Simulation summary

Crystal & Space group & Functional & Remark & r2SCAN adsorption energy of H relative to that of S [eV] \\
\hline
Li₂Y₃Au₃ & P6₃/mcm & DFT (r2SCAN) & +2.58 eV and +2.62 eV on other faces & 2.04 \\